Calculated properties

At the transition-state theory on optB88-vdW//r2SCAN+rVV10 level, the reaction [C4H10O3P]* + Ru(chd)(CO)3 → [C4H10O3P]Ru(chd)(CO)2* + CO (Ru(chd)(CO)3 = tricarbonyl(1,3-cyclohexadiene)ruthenium) at a full inhibitor layer of butylphosphonic acid (bound by BuPO3H2 + OH* → PC4H10O3* + H2O; 3.4 per nm²) on amorphous SiO2 with 4.1 OH per nm² (1.45 nm² cell, gas at 10 Pa) (remark: not checked against measurements; from a constrained structure, not a true saddle; one patch of a glass that a learned potential made; the slab has a lower form; with estimated vibrations) shows an Arrhenius activation energy referenced to the adsorbed state at 250 °C of 1.65 eV, a log10 of the rate constant from the adsorbed state in s⁻¹ at 250 °C of -2.0, a lg(k_rev/s⁻¹), T = 250 °C of 9.4 and a log10 of the probability of reaction per gas-surface collision at 250 °C of -12.6.
At the LAK on r2SCAN geometries level, an In atom (bonded to 6 O; to 5 O without the defect; 3.95 Å from the defect) at interstitial H (charge -1; as H on metal; nearest metals Ga at 1.6 Å, Zn at 2.3 Å, Zn at 2.5 Å, In at 3.1 Å and Ga at 3.1 Å) in a-InGaZnO4 cooled at a rate of 270 × 10¹² K/s (remark: such values missed their lab check, which had only other elements; a learned potential made the glass; usually not the lowest form at this charge) shows a ¹¹⁵In quadrupole coupling C_Q (eQV_zz/h) of -210 MHz.
According to HSE06//r2SCAN+rVV10, amorphous Al2O3 with 7.2 F per nm² (remark: one small patch, and a learned potential made the glass; the surface is metastable, as it has a lower form; a thin slab's edges, which may be those of its other face) has a valence band edge position vs. vacuum of -9.28 eV and an EC relative to E_vac of -3.72 eV.
According to HSE06 on r2SCAN+rVV10 geometries, ZB AlN containing 33.3% yttrium (cation basis) (stress-free, one quasi-random Al32Y16N48 cell) (remark: this method missed its lab check) has a theoretical E_gap (counting any defect levels) of 3.70 eV.
At the transition-state theory on r2SCAN+rVV10 level, one HF molecule in amorphous Si28B24N54C8H10 cell representing SiBCN with 8 at.% H (at one cell's bottleneck, in a ring of 5 Si, 4 B, 1 C and 8 N atoms, centred 1.73 Å from the nearest atom of the undisturbed glass, closest contact F to H 1.79 Å) (remark: not checked against measurements; the glass is a bond-switching model; for the intact gas, which may also react with the glass; uncertain by an order of magnitude or more; a real film may be far more permeable) shows a log10(P in mol/m/s/Pa) for the given cell, dilute-gas regime, 200 °C of -12.9 and a log10(P in mol/m/s/Pa) for the given cell, dilute-gas regime, 400 °C of -13.4.
According to PBEsol ΔSCF on r2SCAN+rVV10 geometries, a Cl atom (in C3H7ClSi; bonded to Si, and to Ru of the surface) of reacted Si(nPr)Cl3 (split into C3H7ClSi (on O and Ru) and 2 × Cl (on Ru)) on Ru(0001), with a quarter layer of O in hcp hollows (2×2) (coverage 0.99 per nm²) (remark: not checked against measurements; other products may be lower) has a core-level Cl 2p3/2 binding-energy shift (relative to Cl bonded to Si in gaseous Si(nPr)Cl3, after adding the adsorbate-free surface's work function) of -2.06 eV.
At the r2SCAN level, the S-for-Sc substitution at the coincidence-type interphase boundary between (111)-oriented Al3Sc and (0001)-oriented Ru (one solute atom per 0.87 nm², matched at 3:13 surface cells, rotated by 16.1°, Ru strained by 2.7% and 2.7%) (remark: this method missed its lab check; an idealized interface, with no sites tried inside the Ru; the conductor would break within itself first) shows a change in ideal work of separation per segregant atom, Rice-Wang thermodynamic model, segregant on the Ru fracture surface (negative if embrittling) of -1.72 eV and an areal change in interface separation energy caused by the solute, solute left on the Ru surface of -0.32 J/m².
At the PBEsol + Boltzmann transport with a constant mean free path level, Zr3O [P6322] (r2SCAN structure) (remark: not checked against measurements) shows an orbital MR (B ⊥ I, Bλ = 100 T nm, three-axis average) of 1.2 %, an orbital MR (B ⊥ I, Bλ = 1000 T nm, three-axis average) of 26 %, a three-axis-averaged longitudinal orbital magnetoresistance at Bλ = 100 T·nm of 0.59 % and a three-axis-averaged longitudinal orbital magnetoresistance at Bλ = 1000 T·nm of 9.9 %.
According to B2GP-PLYP-D3(BJ)//ωB97X-D3(BJ), the electron-induced heterolytic cleavage SiBr2I → SiBrI⁺ + Br⁻ in the gas phase (remark: not checked against measurements) has a thermochemical threshold at 0 K of 7.87 eV.
At the LAK on r2SCAN geometries level, an O atom (bonded to 1 In, 1 Ga and 1 Zn at 1.83 to 2.12 Å) in amorphous indium gallium zinc oxide with an atomic ratio of In:Ga:Zn = 3:1:2 (defect-free, quenched sample 4) (remark: such values missed their lab check; a learned potential made the glass) shows a nuclear quadrupole coupling constant C_Q of ¹⁷O of 4.46 MHz.
At the RPBE ΔSCF on r2SCAN+rVV10 geometries level, a surface Co atom (bonded to 7 Si, and to 2 C of the adsorbate; 0.4 Å below the adsorbate-free surface's top heavy atom) beside intact adsorbed CpH on CoSi2(111) (bare, Si-Co-Si termination) (coverage 0.91 per nm²) (remark: its lab check passed, but had no case like this) shows a Co 2p3/2 core-level shift with respect to the substrate line of -0.10 eV.
According to rev-vdW-DF2, the C54-TiSi2(111) slab with one Al atom substituted at the Ti site 1.0 Å below its Si-terminated surface (axes a < b < c) (remark: the clean surface is partly reconstructed) has an Al height above the topmost atoms of the clean surface of -0.96 Å, an Al displacement from the ideal lattice site of 0.25 Å, a shortest Al–Si distance of 2.52 Å, a shortest Al–Ti distance of 2.93 Å, an AIM atomic charge q_Al of 1.59 e and a maximum host-atom displacement of 0.35 Å.
At the r2SCAN+rVV10 level, one W atom adsorbed on Si(111) with each topmost Si atom capped by a single Cl (remark: this method missed its lab check on metal adatoms) shows an adsorption energy referenced to the isolated gas-phase atom (negative if bound) of -4.232 eV.
At the r2SCAN+rVV10 level, an isolated Cu atom on suspended defect-free single-layer h-BN, strained 6% biaxially in tension (where it lands) shows a Bader effective charge of Cu, positive for electron loss of 0.02 e, a Hirshfeld magnetic moment of Cu of 0.82 μB, a net spin magnetization of 1 μB and a nearest-neighbour Cu–N distance of 2.04 Å.
According to r2SCAN + dilute-defect thermodynamics with r2SCAN vibrations, a Ta vacancy (VTa) in TaSi2 [P6222] (remark: this method missed its lab check on diffusion in compounds) has a log10 of the equilibrium defect concentration per lattice site at 400 °C in the stoichiometric crystal of -14.8, a base-10 logarithm of the equilibrium number of defects per lattice site at 400 °C in off-stoichiometric material with 0.2 at.% excess silicon of -2.5 and a base-10 logarithm of the equilibrium number of defects per lattice site at 400 °C in off-stoichiometric material with 0.2 at.% excess tantalum of -28.9.
According to ωB97M-V//r2SCAN+rVV10, the reaction H* + H* → H2(g) (recombinative desorption) at the two atoms of one dimer (Ga-H and P-H) on otherwise clean GaP(001)-2×4 with mixed dimers (2.36 nm² cell) (remark: not checked against measurements; the surface rearranged as it relaxed) has a reaction energy with products at infinite separation of 0.62 eV, an E_rxn, adsorbed final state, no desorption of 0.54 eV and a desorption energy of the gas-phase product of 0.09 eV.